Within r²SCAN, Au4IrZn5 (space group #123) is found to have a bulk modulus of 148 GPa.
Within r²SCAN, Au2Ga2YZn2 (space group #166) is found to have a formation energy of -0.43 eV per atom.
Sr2Pt4AgAs3 (space group P-4m2) was studied in r²SCAN, where its states at the Fermi level per eV per atom of its element (Sr 4d) equals 0.28, its states at the Fermi level per eV per atom of its element (Pt 5d) equals 0.39, its states at the Fermi level per eV per atom of its element (Ag 4d) equals 0.062, its states at the Fermi level per eV per atom of its element (As 4s) equals 0.061 and its states at the Fermi level per eV per atom of its element (As 4p) equals 0.41.
BaMgO2 (space group #63) was studied in HSE, where its calculated band gap equals 4.68 eV.